{"compound": "trigonal Pb5Ge3O11", "space_group": "P3, no. 143", "system": "substitutional Sb impurity at the Pb site (site 7 of 9), 1/15 substitution", "method": "HSE06", "remark": "doubtful: it includes the strain energy of another functional's geometry", "substitution energy [eV]": 2.0}
{"compound": "orthorhombic Ca2Al2O5", "space_group": "Ima2, no. 46", "system": "substitutional Sb impurity at the Ca site, 1/8 substitution", "method": "LDA", "remark": "doubtful: it includes the strain energy of another functional's geometry", "substitution energy [eV]": 7.1}
{"compound": "monoclinic MgCdZn6O8", "space_group": "Pm, no. 6", "system": "substitutional P impurity at the O site (site 5 of 8), 1/16 substitution", "method": "r2SCAN+D3(BJ)", "substitution energy [eV]": 4.9}
{"compound": "monoclinic Ni6Cu4Sn3Bi", "space_group": "Cm, no. 8", "system": "substitutional Ga impurity at the Sn site (8-fold site), 1/9 substitution", "method": "vdW-DF2", "remark": "doubtful: it includes the strain energy of another functional's geometry", "substitution energy [eV]": -0.7}
{"compound": "MgZnGa4O8", "space_group": "C2/m", "system": "Cd substituting for Ga (4-fold site), 1 in 8", "method": "r²SCAN", "substitution energy [eV]": 3.9}
{"compound": "cubic Sr2MgAg", "space_group": "Fm-3m, no. 225", "system": "substitutional Cd impurity at the Mg site, 1/8 substitution", "method": "HSE06", "substitution energy [eV]": -0.6}
{"compound": "SrVO3", "space_group": "P21/m", "system": "Nb substituting for V, 1 in 6", "method": "PBEsol", "substitution energy [eV]": 0.1}
{"compound": "monoclinic Zr2NiGe2", "space_group": "C2/m, no. 12", "system": "substitutional Co impurity at the Ni site, 1/6 substitution", "method": "optPBE-vdW", "remark": "doubtful: it includes the strain energy of another functional's geometry", "substitution energy [eV]": 0.2}